Computed values

- the reaction Si3H8* → SiH3SiH2SiH2* + H* on Si-terminated NiSi2(111) precovered with 15.6 Ni per nm², 1.15 nm² cell: rev-vdW-DF2 Si-H bond length in the transition state (breaking bond) 2.48 Å, magnitude of the TS imaginary frequency with the slab atoms held fixed 298 cm-1, q_ads(TS), net Bader charge 0.18 e, ZPE correction to the forward barrier -0.06 eV
- H scission step SiHOC(CF3)(CHC(CF3)(O))* → SiOC(CF3)(CHC(CF3)(O))* + H* on the (111) facet of Cu: rev-vdW-DF2 (remark: a lower path, on which other bonds change too, may exist) Si-H bond length in the transition state (breaking bond) 1.91 Å, magnitude of the TS imaginary frequency with the slab atoms held fixed 423 cm-1, q_ads(TS), net Bader charge -0.70 e, ZPE correction to the forward barrier -0.09 eV